First-principles data

According to r2SCAN meta-GGA, the (11-20) surface of RbTlNb2Mo2O12 [R3m] has an ionization potential of 5.53 eV.